Computed values

SevenNet-l3i5 (machine-learned potential) predicts that Mn3Pt [Pm-3m] (remark: not the ground state) has an energy of formation of -0.03 eV per atom.
RPA@r²SCAN predicts that Ti₃NO₂ [P3̄m1] has an energy of formation of -2.29 eV per atom.
SevenNet-0 (machine-learned potential) predicts that Ru₃Ni intermetallic [Imm2] has an energy of formation of 0.12 eV per atom.
PBEsol gives NbZr₄C₃N₂ [R3̄m] an energy of formation of -1.33 eV per atom.
PBEsol gives Sr4Zr4O11 [Amm2] an energy of formation of -3.23 eV per atom.
PET-OMAD-S (machine-learned potential) predicts that ordered Hf₂Te₀.₅S₀.₅ [P6̄m2] (P6̄m2-ordered, unlike-pair fraction 50%) has an energy of formation of -0.74 eV per atom.
PET-MAD-S 1.6 (machine-learned potential) predicts that Cu₃SbTe₄ [C2/m] has an energy of formation of 0.01 eV per atom.
r2SCAN gives CsKBi₃ intermetallic [Fmmm] an energy of formation of -0.39 eV per atom.
PBEsol predicts that Zn2GaIn [Pmma] has an energy of formation of 0.07 eV per atom.
PET-OMat-S (machine-learned potential) gives RuCuAl4 [C2/m] (remark: doubtful: it relaxed to a cell whose proportions differ from the given one's by over 8%) an energy of formation of -0.34 eV per atom.
LAK gives IrTl2AsO8 [Cmmm] (remark: doubtful: it includes the strain energy of another functional's geometry) an energy of formation of -0.93 eV per atom.
r2SCAN gives Cu2HPSe4 [P1] (remark: doubtful: it includes the strain energy of another functional's geometry) an energy of formation of -0.13 eV per atom.